The (10-10) surface of wurtzite CdS [P63mc] (7.1 Å film) was studied in DFT (r2SCAN), where its CBM depth below vacuum equals 4.17 eV. As measured, CdS (P63mc) has an electron affinity of 4.6 eV.
Within DFT-LDA, the (110) surface of Rb4HCl3 [P4/mmm] (16.1 Å film) is found to have a CBM depth below vacuum of 1.35 eV.
Within PBE0@PBE, a two-dimensional crystal of ordered In0.5Ga0.5S [P-3m1, no. 164] (1 layer) (remark: doubtful) is found to have a CBM depth below vacuum of 3.87 eV.
Within BLYP, the (110) face of thortveitite-type lutetium pyrosilicate (5.3 Å film) is found to have a CBM depth below vacuum of 2.50 eV.